In-Ga-Zn oxide (amorphous, 4:2:3 metal atomic ratio), Zn atom (bonded to 4 O; 3.83 Å from the defect) at an O vacancy (charge +2; the missing O was bonded to 1 In, 1 Ga and 1 Zn; nearest metals Zn at 2.2 Å, In at 2.2 Å, Ga at 2.3 Å, Zn at 3.3 Å and In at 3.4 Å)
functional: r2SCAN
remark: such values missed their lab check; a learned potential made the glass
⁶⁷Zn quadrupolar coupling constant C_Q: -18.1 MHz
EFG asymmetry parameter η: 0.11

In-Ga-Zn oxide (amorphous, 1:1:4 metal atomic ratio), Zn atom (bonded to 4 O at 1.90 to 2.07 Å), quenched, defect-free, sample ID 4
functional: LAK on r²SCAN geometries
remark: such values missed their lab check; a learned potential made the glass
⁶⁷Zn quadrupolar coupling constant C_Q: -24.8 MHz

amorphous phase of InGaZnO4 (270 K/ps quench), Zn atom (bonded to 4 O at 1.87 to 2.01 Å), quenched, defect-free, sample ID 3
functional: r²SCAN with semicore states
remark: such values missed their lab check; a learned potential made the glass
⁶⁷Zn quadrupolar coupling constant C_Q: -22.3 MHz

amorphous In-Zn mixed oxide with a molar In-to-Zn ratio of 1:3, Zn atom (bonded to 4 O; 3.73 Å from the defect) at an O vacancy (charge +2; the missing O was bonded to 1 In and 3 Zn; nearest metals In at 2.1 Å, Zn at 2.3 Å, Zn at 2.7 Å, Zn at 3.1 Å and Zn at 3.2 Å)
functional: LAK on r²SCAN geometries
remark: such values missed their lab check; a learned potential made the glass
⁶⁷Zn quadrupolar coupling constant C_Q: 26.3 MHz

amorphous Ga-Zn mixed oxide with a molar Ga-to-Zn ratio of 1:2, Zn atom (bonded to 4 O; 3.67 Å from the defect) at interstitial H (charge -1; as H on metal; nearest metals Zn at 1.6 Å, Zn at 1.8 Å, Ga at 2.8 Å, Ga at 2.9 Å and Ga at 3.1 Å)
functional: LAK on r²SCAN geometries
remark: such values missed their lab check; a learned potential made the glass; usually not the lowest form at this charge; the sign means little, as η is near 1
⁶⁷Zn quadrupolar coupling constant C_Q: -6.3 MHz

amorphous Ga-Zn mixed oxide with a molar Ga-to-Zn ratio of 1:5, Zn atom (bonded to 4 O; 3.80 Å from the defect) at interstitial H (charge -1; as H on metal; nearest metals Zn at 1.6 Å, Zn at 1.7 Å, Zn at 3.2 Å, Zn at 3.2 Å and Zn at 3.2 Å)
functional: r2SCAN
remark: such values missed their lab check; a learned potential made the glass; usually not the lowest form at this charge
⁶⁷Zn quadrupolar coupling constant C_Q: 21.9 MHz
EFG asymmetry parameter η: 0.62

amorphous In-Ga-Zn oxide (In:Ga:Zn = 1:1:2), Zn atom (bonded to 4 O; 2.74 Å from the defect) at an O vacancy (charge +2; the missing O was bonded to 2 In and 2 Zn; nearest metals Zn at 2.1 Å, In at 2.1 Å, In at 2.5 Å, Zn at 2.7 Å and Zn at 3.3 Å)
functional: r2SCAN
remark: such values missed their lab check; a learned potential made the glass
⁶⁷Zn quadrupolar coupling constant C_Q: 24.7 MHz
EFG asymmetry parameter η: 0.18

amorphous In-Zn mixed oxide with a molar In-to-Zn ratio of 1:2, Zn atom (bonded to 4 O; 2.32 Å from the defect) at interstitial H (charge +1; as a hydroxyl; nearest metals Zn at 2.3 Å, Zn at 2.4 Å, In at 2.4 Å, Zn at 2.4 Å and In at 2.8 Å)
functional: r2SCAN
remark: such values missed their lab check; a learned potential made the glass; the sign means little, as η is near 1
⁶⁷Zn quadrupolar coupling constant C_Q: 10.2 MHz
EFG asymmetry parameter η: 0.99

amorphous In-Ga-Zn oxide (In:Ga:Zn = 2:1:1), Zn atom (bonded to 4 O; to 5 O without the defect; 3.06 Å from the defect) at interstitial H (charge +1; as a hydroxyl; nearest metals Zn at 2.3 Å, Ga at 2.4 Å, Zn at 2.9 Å, Zn at 3.0 Å and In at 3.0 Å)
functional: r2SCAN
remark: such values missed their lab check; a learned potential made the glass; the structure isn't a minimum in HSE06
⁶⁷Zn quadrupolar coupling constant C_Q: -14.7 MHz
EFG asymmetry parameter η: 0.15

In-Ga-Zn oxide (amorphous, 5:1:6 metal atomic ratio), Zn atom (bonded to 4 O; 2.76 Å from the defect) at an O vacancy holding one H (charge +1; as H on metal; the missing O was bonded to 1 In, 1 Ga and 2 Zn; nearest metals Ga at 1.8 Å, Zn at 2.0 Å, In at 2.1 Å, Zn at 2.7 Å and Zn at 3.0 Å)
functional: r2SCAN
remark: such values missed their lab check; a learned potential made the glass
⁶⁷Zn quadrupolar coupling constant C_Q: 25.5 MHz
EFG asymmetry parameter η: 0.64

In-Ga-Zn oxide (amorphous, 2:1:3 metal atomic ratio), Zn atom (bonded to 4 O; 3.52 Å from the defect) at an O vacancy (charge +2; the missing O was bonded to 1 In, 1 Ga and 2 Zn; nearest metals Zn at 2.1 Å, Zn at 2.2 Å, In at 2.4 Å, Ga at 2.5 Å and In at 3.0 Å)
functional: LAK on r²SCAN geometries
remark: such values missed their lab check; a learned potential made the glass
⁶⁷Zn quadrupolar coupling constant C_Q: -5.2 MHz

In-Ga-Zn oxide (amorphous, 2:1:2 metal atomic ratio), Zn atom (bonded to 4 O at 1.87 to 2.16 Å), quenched, defect-free, sample ID 2
functional: HSE06 on r²SCAN geometries
remark: such values missed their lab check; a learned potential made the glass
⁶⁷Zn quadrupolar coupling constant C_Q: 33.9 MHz